We ran r2SCAN meta-GGA on In₃Lu₅O [I4/mcm] and found that its bulk resistivity at room temperature is 55.0 μΩ-cm. We ran r2SCAN meta-GGA on Sr2Cu2Zn [Immm] and found that its bulk resistivity at room temperature is 27.0 μΩ-cm. When N₂OZr₆ [Pnnm] is calculated with r2SCAN meta-GGA, the bulk resistivity at room temperature is 140.0 μΩ-cm. We ran r2SCAN meta-GGA on LaIrIn5 [P4/mmm] and found that its bulk resistivity at room temperature is 15.0 μΩ-cm.